* intermetallic Ta3Mo5 (space group I4mm), substitutional vanadium impurity at the Ta site (next to 8 Mo and 6 Ta), on 1 of 12 sublattice sites: r2SCAN+SOC density of states within about 0.4 eV of the Fermi level 0.518 states/eV per atom
* Al4As3P (space group Amm2), Ge_P center, on 1 of 4 sublattice sites: r²SCAN lattice constant a 3.966 Å, lattice constant b 7.999 Å, lattice constant c 11.34 Å, mean distance from the doped site to its 4 nearest neighbours 2.469 Å, change in volume per atom 1.061 %
* ytterbium indium carbide Yb3InC (space group Pm-3m), Sn_In center, on 1 of 8 sublattice sites: GGA-PBEsol substitution energy -1.05 eV
* MgY2Sc (space group P4mm), (110) surface, 7.4 Å film: HISS calculated band gap 0.00 eV